First-principles data

## surface reaction Si2H6(ads) → 2 SiH3(ads) on Ir(111) with 3.1 preadsorbed acetylacetonate ligands per nm², 1.61 nm² cell, acac: acetylacetonate
rev-vdW-DF2 results
remark: this method missed its lab check on clean surfaces' barriers; a bond is so stretched that an adsorbate may be little more than its pieces; the layer rearranges into a higher form than its reference, and a lower one may exist; the layer has a lower arrangement that the search missed; the search may have missed a lower arrangement of the layer; the path may rise further; only an estimate, as no saddle converged
reverse activation barrier from the separately adsorbed products: 3.75 eV

## reaction CuI* + H* → Cu* + HI* on Al-terminated θ-CuAl2(001) precovered with 19.2 H per nm², in-plane cell area 1.46 nm²
rev-vdW-DF2 results
remark: this method missed its lab check on clean surfaces' barriers; the surface itself rearranges; the layer rearranges into a higher form than its reference, and a lower one may exist; the path's real top is probably higher; only an estimate, as no saddle converged
reverse activation barrier from the separately adsorbed products: 0.39 eV

## reaction HCl* → Cl* + H* on Ru/Si-terminated CsCl-type RuSi(110) precovered with 8.2 Cl per nm², in-plane cell area 0.97 nm²
RPBE//rev-vdW-DF2 results
remark: the surface itself rearranges; the layer rearranges into a higher form than its reference, and a lower one may exist; the layer rearranges into a lower form than its reference; the layer has a lower arrangement that the search missed; the search may have missed a lower arrangement of the layer
reverse activation barrier from the separately adsorbed products: 0.21 eV

## surface reaction MoF6_ads → MoF5_ads + F_ads on Mo(110) with 10.7 × 10¹⁴ cm⁻² of preadsorbed F, in-plane cell area 1.12 nm²
r2SCAN+rVV10//rev-vdW-DF2 results
remark: the same calculation in rev-vdW-DF2 missed its lab check on clean surfaces' barriers; the layer rearranges into a higher form than its reference, and a lower one may exist; an adsorbed state may be short-lived; it may split as it lands; the layer has a lower arrangement that the search missed; DFT didn't follow the whole path
reverse activation barrier from the separately adsorbed products: 1.45 eV

## the reaction SiH2I2* → SiH2I* + I* on Si-terminated TaSi2(10-12) precovered with 7.9 CH3 per nm², 1.53 nm² cell
optB88-vdW//rev-vdW-DF2 results
remark: the same calculation in rev-vdW-DF2 missed its lab check on clean surfaces' barriers; the surface itself rearranges; an adsorbed state may be short-lived; the layer rearranges into a higher form than its reference, and a lower one may exist; the layer has a lower arrangement that the search missed; a lower path, on which other bonds change too, may exist; the barrier may be too low, as DFT didn't follow the whole path
reverse activation barrier from the separately adsorbed products: 2.35 eV

## the reaction NiCl2* → NiCl* + Cl* on Si-terminated NiSi2(111) precovered with 15.6 Si per nm², 1.15 nm² cell
r2SCAN+rVV10//rev-vdW-DF2 results
remark: the same calculation in rev-vdW-DF2 missed its lab check on clean surfaces' barriers; an adsorbed state may be short-lived
reverse activation barrier from the separately adsorbed products: 0.44 eV

## Si2H6(ad) → 2 SiH3(ad) on Si-terminated Mo3Si(110), precovered with 7.4 Br per nm², in-plane cell area 1.35 nm²
RPBE//rev-vdW-DF2 results
remark: the layer rearranges into a higher form than its reference, and a lower one may exist; an adsorbed state may be short-lived; the saddle has no imaginary mode on a rigid slab; the saddle is mainly another motion than the bond's breaking
reverse activation barrier from the separately adsorbed products: 2.51 eV

## the reaction Si3H8* → SiH3SiH2SiH2* + H* on Si-terminated CoSi2(111) precovered with 6.3 CH2CHCH2 per nm², 1.12 nm² cell
rev-vdW-DF2 results
remark: this method missed its lab check on clean surfaces' barriers; the surface itself rearranges; the layer rearranges into a higher form than its reference, and a lower one may exist; an adsorbed state may be short-lived; the barrier may be too high, as the path starts above the reactants' lowest state; the search may have missed a lower arrangement of the layer; a lower path may have been missed; only an estimate, as no saddle converged
reverse activation barrier from the separately adsorbed products: 0.49 eV

## decomposition of Co(CO)(NO)* to Co(NO)* + CO* on O-covered Al/Co-terminated CoAl(110) at 11.0 O/nm², in-plane cell area 0.91 nm²
r2SCAN+rVV10//rev-vdW-DF2 results
remark: the same calculation in rev-vdW-DF2 missed its lab check on clean surfaces' barriers; the energy of spin polarization is rev-vdW-DF2's; the surface itself rearranges; the layer rearranges into a higher form than its reference, and a lower one may exist; the program warned about an electronic state; the slab's lower magnetic state isn't used
reverse activation barrier from the separately adsorbed products: 1.16 eV

## reaction Si2H6* → SiH3SiH2* + H* on Ni/Si-terminated NiSi(111) with 1.9 dmap (1-dimethylamino-2-propoxide) per nm² preadsorbed, 1.54 nm² cell, dmap: 1-dimethylamino-2-propoxide
RPBE//rev-vdW-DF2 results
remark: the layer rearranges into a lower form than its reference; the layer has a lower arrangement that the search missed; the surface itself rearranges
reverse activation barrier from the separately adsorbed products: 1.32 eV

## elementary step CC(O)O* → CO2* + C* over Ru(10-15) in the presence of 14.8 preadsorbed O* per nm², in-plane cell area 1.35 nm²
RPBE//rev-vdW-DF2 results
remark: the surface itself rearranges; the layer rearranges into a higher form than its reference, and a lower one may exist; the search may have missed a lower arrangement of the layer
reverse activation barrier from the separately adsorbed products: 2.15 eV

## formation of SiCl* and Cl* from SiCl2* on the Co/Si-terminated CoSi(100) slab with O preadsorbed at an areal density of 10.2 nm⁻², in-plane cell area 1.17 nm²
RPBE//rev-vdW-DF2 results
remark: the surface itself rearranges; the layer rearranges into a lower form than its reference; an adsorbed state may be short-lived; the saddle has no imaginary mode on a rigid slab; counts from the reactant's rearranged layer; may include a further rebuilding of the surface; the top lies below the separated reactants or products
reverse activation barrier from the separately adsorbed products: 0.25 eV

## the reaction Al(CH3)3* → Al(CH3)2* + CH3* on Al/Rh-terminated RhAl(110) precovered with 7.9 CH3 per nm², 1.01 nm² cell
optB88-vdW//rev-vdW-DF2 results
remark: the same calculation in rev-vdW-DF2 missed its lab check on clean surfaces' barriers; the barrier may be too high, as the path starts above the reactants' lowest state
reverse activation barrier from the separately adsorbed products: 0.37 eV
apparent activation barrier, referenced to the gas-phase reactant: 1.18 eV

## the reaction Al(C2H5)* → Al* + C2H5* on Al-terminated Al3Ti(110) precovered with 10.7 C per nm², 1.4 nm² cell
rev-vdW-DF2 results
remark: this method missed its lab check on clean surfaces' barriers; the surface itself rearranges; the layer rearranges into a lower form than its reference; the layer has a lower arrangement that the search missed; may include a further rebuilding of the surface
reverse activation barrier from the separately adsorbed products: 0.91 eV

## decomposition of Al(CH3)3* to Al(CH3)2* + CH3* on Cl-covered Al/Sc-terminated Al3Sc(111) at 8.6 Cl/nm², in-plane cell area 1.16 nm²
optB88-vdW//rev-vdW-DF2 results
remark: the same calculation in rev-vdW-DF2 missed its lab check on clean surfaces' barriers; the layer rearranges into a higher form than its reference, and a lower one may exist
reverse activation barrier from the separately adsorbed products: 1.64 eV

## decomposition of AlH(CH3)2* to AlH(CH3)* + CH3* on Cl-covered Al/Ir-terminated IrAl(110) at 7.8 Cl/nm², in-plane cell area 1.02 nm²
r2SCAN+rVV10//rev-vdW-DF2 results
remark: the same calculation in rev-vdW-DF2 missed its lab check on clean surfaces' barriers; the layer rearranges into a higher form than its reference, and a lower one may exist; the saddle has no imaginary mode on a rigid slab; the surface itself rearranges; the barrier may be too low, as DFT didn't follow the whole path
reverse activation barrier from the separately adsorbed products: 1.05 eV